Computed values

1. PtGe in F-43m, at 4 GPa: DFT-PBE DOS within ~0.2 eV of EF 0.413 states/eV per atom, average vF 9.638 10⁵ m/s
2. tetragonal PbTi2NbO6 in P4/mmm, tetragonal: PBE+rVV10L DOS within ~0.2 eV of EF 0.731 states/eV per atom
3. tetragonal NbAl2 in I4/mmm, tetragonal, under 3 GPa pressure: PW91 DOS within ~0.2 eV of EF 0.698 states/eV per atom, average vF 4.577 10⁵ m/s
4. Sr2MoCrO6 in P4/mmm, +2% biaxial strain in the (001) plane: DFT-r2SCAN (remark: not the ground state) DOS within ~0.2 eV of EF 0.208 states/eV per atom, electron spin polarization in an energy window around EF -39.88 %, highest spin magnetic moment among all atomic sites 2.586 μB
5. orthorhombic BiSbS3 in Immm, orthorhombic: DFT-r2SCAN DOS within ~0.2 eV of EF 0.214 states/eV per atom
6. tetragonal CoPtCuNi in P4mm, tetragonal: WC DOS within ~0.2 eV of EF 1.015 states/eV per atom, average vF 2.985 10⁵ m/s, electron spin polarization in an energy window around EF -55.32 %, highest spin magnetic moment among all atomic sites 1.775 μB
7. monoclinic Cr3Se4 in C2/m, monoclinic: DFT-r2SCAN DOS within ~0.2 eV of EF 0.243 states/eV per atom, electron spin polarization in an energy window around EF 98.14 %, highest spin magnetic moment among all atomic sites 3.497 μB [observed: ordered moment = 4 μB (for Cr, 4.2 K, Cr I site)]
8. TiWSi4 in F222: DFT-PBEsol DOS within ~0.2 eV of EF 0.332 states/eV per atom
9. monoclinic Ni2CuAl5 in Pm, monoclinic: rSCAN DOS within ~0.2 eV of EF 0.340 states/eV per atom
10. TiCoIrAl in Pmmm: revPBE DOS within ~0.2 eV of EF 0.582 states/eV per atom, average vF 3.469 10⁵ m/s
11. hexagonal Mn3IrAl3Sn in P-6m2, hexagonal: DFT (LDA) DOS within ~0.2 eV of EF 0.709 states/eV per atom, electron spin polarization in an energy window around EF 9.15 %, highest spin magnetic moment among all atomic sites 1.782 μB
12. rhombohedral LaNi2Si in R-3m, rhombohedral: DFT-r2SCAN DOS within ~0.2 eV of EF 0.612 states/eV per atom, average vF 4.563 10⁵ m/s
13. cubic Mo2Co in Fm-3m, cubic: DFT-PBE DOS within ~0.2 eV of EF 1.254 states/eV per atom, average vF 3.405 10⁵ m/s
14. NaSrTa2O6 in Cmmm, +2% biaxial strain in the (001) plane: LAK DOS within ~0.2 eV of EF 0.186 states/eV per atom, energy relative to the unstrained structure 8.157 meV per atom, ⟨σ∥⟩ (tension positive) 5.865 GPa
15. HfN in P63/mmc, on the lattice of NbN: DFT-PBE DOS within ~0.2 eV of EF 0.298 states/eV per atom, average vF 5.353 10⁵ m/s
16. hcp Ag in P63/mmc, hexagonal, -1.5% (0001) biaxial strain: SCC-DFTB (tight binding) DOS within ~0.2 eV of EF 0.341 states/eV per atom, average vF 11.60 10⁵ m/s, energy relative to the unstrained structure 3.766 meV per atom, ⟨σ∥⟩ (tension positive) -2.240 GPa